Computed values

When beta-quartz silicon dioxide is calculated with TPSS (remark: doubtful), the directionally averaged hole effective mass (harmonic mean) is 2.683 mₑ. We ran GFN1-xTB (tight binding) on monoclinic HfN6Ti5 in C2/m, monoclinic (uniaxial strain ∥ [100]: +1.6%, transverse dimensions constant) and found that its total energy per atom referenced to zero strain is 3.126 meV atom⁻¹ and its applied uniaxial stress (σ > 0 for tension) is 5.519 GPa. When a sheet of NiSbS3 is calculated with revPBE, the IP is 4.88 eV. When tetragonal Fe3Ni4Pt in P4/mmm, tetragonal is calculated with EAM (force field) (remark: without LO-TO splitting), the highest Γ-point phonon frequency is 302 cm^-1. We ran PBEsol on hexagonal AsHgK2 in P6_3/mmc, hexagonal (biaxial ε∥ = -1%, (10-10) plane) and found that its calculated band gap is 0.00 eV. When rutile platinum(IV) oxide is calculated with r²SCAN, the DOS at the Fermi level is 0.295 states/eV per atom. When tetragonal BiK2O6Ta in P4/mmm, tetragonal (at 4 gigapascals) is calculated with WC (remark: doubtful), the N(E) within ~0.2 eV of EF is 0.195 states/eV per atom. When monoclinic Cd5SSe5Zn in Cm, monoclinic (uniaxial strain ε = -1.2% along [010]) is calculated with PBE, the CBM effective mass is 0.07 mₑ. We ran PBEsol on hexagonal PtRu3 in P-6m2, hexagonal and found that its N(E) within ~0.2 eV of EF is 1.045 states/eV per atom. When monoclinic HfO8Ti2Zr in Pm, monoclinic is calculated with PET-OMAD-S (machine-learned potential), the V/N is 18.5 Å3/atom. When rhombohedral AgNi in R-3m, rhombohedral is calculated with LDA (remark: doubtful: it includes the strain energy of another functional's geometry), the energy relative to the P4/mmm phase is -3.80 meV atom⁻¹. When hexagonal AlPt2 in P6_3/mmc, hexagonal is calculated with SevenNet-l3i5 (machine-learned potential), the isotropic shear modulus μ (Hill approximation) is 27.12 GPa, the Young's modulus (Voigt–Reuss–Hill average) is 77.82 GPa, the Poisson's ratio (Voigt–Reuss–Hill average) is 0.435, the polycrystalline longitudinal sound velocity is 3.910 km/s, the vt (polycrystal) is 1.330 km/s and the Debye temperature (elastic) is 182.4 K. When Mg2AsCl in R3m is calculated with PBEsol, the V/N is 25.9 Å3/atom. We ran PBEsol on orthorhombic HfO6Pb2Zr in Pmm2, orthorhombic (biaxial ε∥ = +1%, (001) plane) and found that its calculated minimum direct band gap is 2.343 eV. We ran LDA on CrVO4 in Cmcm (on the lattice of CrPO4) and found that its magnetization M is 0.50 μ_B/atom. When hexagonal ordered Ge1.5Si1.5N4 in P-6, hexagonal (biaxial ε∥ = +0.5%, (0001) plane) is calculated with optB88-vdW, the V/N is 11.7 Å3/atom. When BaZnF4 in Cmc21 (+1% uniaxial strain along [100], other dimensions held) is calculated with PBEsol, the low-frequency dielectric constant is 14.2. When tetragonal La2O6RuTi in P4/mmm, tetragonal is calculated with WC, the N(E) within ~0.2 eV of EF is 0.278 states/eV per atom. We ran PBEsol on rhombohedral F12KLiSb2 in R-3m, rhombohedral (remark: doubtful) and found that its directionally averaged hole effective mass (harmonic mean) is 6.748 mₑ. When rock-salt cadmium(II) sulfide (initially in the B1 phase) is calculated with HSE06, the calculated band gap is 1.25 eV. Measurements on CdS (hexagonal (greenockite)) find a band gap of 2.42 eV (direct). When rhombohedral ordered In0.5Al1.5O3 in R3, rhombohedral is calculated with LAK (remark: doubtful: it includes the strain energy of another functional's geometry), the E_form is -2.93 eV/atom. When orthorhombic MoNb3O8 in Cmmm, orthorhombic is calculated with SCAN (remark: doubtful: the cells may be in different spin or electronic states, so their differences needn't come from the stated change), the magnetization M is 0.25 μ_B/atom. We ran PBEsol on hexagonal LiPbSi in P6_3/mmc, hexagonal (in the LiPbGe lattice) (remark: without LO-TO splitting) and found that its highest Γ-point phonon frequency is 289 cm^-1. We ran PBE on monoclinic O6Sc2SrZr in P2_1/c, monoclinic and found that its CBM effective mass is 1.27 mₑ.